Simulation summary

tetragonal K<sub>5</sub>BrI<sub>4</sub> [I4/mmm, tetragonal]
functional: DFT (PBEsol)
atomic volume: 42 Å³/atom